Formula	Symmetry	Case	Functional	Result
Nb₃SbSe₆	P6₃22	-	r²SCAN+rVV10	average volume per atom 22.7 Å3/atom
K₆In₂NHS₅	P1	non-spin-polarized	r²SCAN+rVV10	average volume per atom 26.9 Å3/atom
K₂ZnZrSeS₃	P1	-	r2SCAN meta-GGA	average volume per atom 29.4 Å3/atom
Cs₃TlW₂S₈	Pc	-	r²SCAN+rVV10	net spin moment 0.00 μB/atom
Mg₂RuBr₆	R3̄	-	r²SCAN+rVV10	net spin moment 0.00 μB/atom
Y₃Ni₈	Im3̄m	-	r2SCAN meta-GGA	largest atomic magnetic moment 0.42 μ_B; saturation magnetic polarisation Js 0.11 T; absolute spin polarisation at the Fermi level 46 %; FM stabilisation energy against the most favourable competing order 4 meV per magnetic atom
HfRhAs (0001)	P6₃mc	-	r2SCAN meta-GGA	surface formation energy 1.70 J m⁻²
Mg₂GeO₄	P4₁22	-	r2SCAN meta-GGA	signed distance to the hull of all other phases (positive above) 27 meV per atom
TlCuZrS3	Cmcm	-	HSE06 hybrid DFT	calculated smallest direct gap 1.57 eV; calculated band gap including spin-orbit coupling 1.54 eV
CaGaN	P4/nmm	-	r2SCAN meta-GGA	net spin moment 0.00 μB/atom
Sr₂ZrSiO₆	Fm3̄m	As-for-Si substitution	the study of a defect in HSE06 (with r²SCAN's lattice and size correction)	ionisation energy of the As donor (E_CBM − ED) from HSE06 1.26 eV; acceptor transition level of the defect above the valence band maximum (HSE06) 4.21 eV; deepest defect energy level above the VBM or below the CBM, whichever is closer (DFT-HSE06) 1.26 eV
glaserite-type Tl₂MoO₄	-	-	r2SCAN meta-GGA	density 6.83 g/cm^3; signed distance to the hull of all other phases (positive above) 9 meV per atom; crystal binding energy relative to isolated atoms 4.69 eV per atom